With r2SCAN, we obtain for Fe3GeMn3P2 in P-6 a volume of 11.9 Å³ per atom.